Compound, Symmetry, Functional, Remark, Result
MgBe2Te3, "Cc, no. 9", r2SCAN, signs depend on the cell's orientation, second-harmonic coefficient (d33) -9.88 pm/V; second-harmonic coefficient (d11) 8.58 pm/V; second-harmonic coefficient (d12) -7.88 pm/V; second-harmonic coefficient (d32) 5.63 pm/V; second-harmonic coefficient (d31) 5.60 pm/V; second-harmonic coefficient (d13) -0.44 pm/V
kurgantaite SrCaB5O9Cl·H2O, -, r2SCAN, signs depend on the cell's orientation, second-harmonic coefficient (d22) -1.02 pm/V; second-harmonic coefficient (d33) 0.94 pm/V; second-harmonic coefficient (d11) -0.86 pm/V; second-harmonic coefficient (d31) -0.72 pm/V; second-harmonic coefficient (d13) 0.51 pm/V; second-harmonic coefficient (d12) 0.49 pm/V